Computed values

VRu (space group Cmmm, #65); DFT-r2SCAN; density of states N(E) averaged over approximately E_F ± 0.2 eV 1.453 states/eV per atom; average band velocity magnitude at E_F 2.840 10⁵ m/s
Pd5SnSe2 (space group I4/mmm, #139), -1.5% biaxial strain parallel to (001); HSE06+D3(BJ); density of states N(E) averaged over approximately E_F ± 0.2 eV 0.262 states/eV per atom; strain energy E_s 4.185 meV atom⁻¹; mean in-plane stress (negative in compression) -2.808 GPa
Mg3Pt4Zn (space group I4/mmm, #139); DFT-PBEsol; density of states N(E) averaged over approximately E_F ± 0.2 eV 0.231 states/eV per atom; polycrystalline shear modulus in the Voigt-Reuss-Hill approximation 66.96 GPa; aggregate Young's modulus Y (VRH) 175.1 GPa; elastic stiffness constant C11 228.2 GPa; elastic stiffness constant C12 111.5 GPa; elastic stiffness constant C13 128.3 GPa
CaCuIn2 (space group Cmcm, #63); HISS; density of states N(E) averaged over approximately E_F ± 0.2 eV 0.247 states/eV per atom
Hf2Zr2C (space group P4/mmm); DFT-r2SCAN (remark: doubtful); density of states N(E) averaged over approximately E_F ± 0.2 eV 1.150 states/eV per atom
LaPd2Si (space group R-3m, #166); DFT-PBEsol; density of states N(E) averaged over approximately E_F ± 0.2 eV 0.514 states/eV per atom; average band velocity magnitude at E_F 5.744 10⁵ m/s; polycrystalline shear modulus in the Voigt-Reuss-Hill approximation 27.97 GPa; aggregate Young's modulus Y (VRH) 77.23 GPa; elastic stiffness constant C11 170.3 GPa; elastic stiffness constant C12 87.92 GPa
MgNb2Si2 (space group P4/mbm); LDA (VWN); density of states N(E) averaged over approximately E_F ± 0.2 eV 0.693 states/eV per atom
ZrTaFe2 (space group P4/mmm); DFT-r2SCAN; density of states N(E) averaged over approximately E_F ± 0.2 eV 0.709 states/eV per atom; average band velocity magnitude at E_F 3.891 10⁵ m/s; highest spin moment of any atom 1.491 Bohr magnetons
La3YO (space group Pm-3m, #221), pressurized to 2 GPa; DFT-r2SCAN; density of states N(E) averaged over approximately E_F ± 0.2 eV 0.767 states/eV per atom
GaGe (space group Cmc21, #36); optB88-vdW; density of states N(E) averaged over approximately E_F ± 0.2 eV 0.176 states/eV per atom; average band velocity magnitude at E_F 10.07 10⁵ m/s
infinite-layer SrCuO2, -1.6% biaxial strain parallel to (001); optPBE-vdW; density of states N(E) averaged over approximately E_F ± 0.2 eV 0.179 states/eV per atom; average band velocity magnitude at E_F 6.755 10⁵ m/s; strain energy E_s 7.758 meV atom⁻¹; mean in-plane stress (negative in compression) -5.618 GPa
Y3PdMg2 (space group P4/mmm, #123); TPSS; density of states N(E) averaged over approximately E_F ± 0.2 eV 0.892 states/eV per atom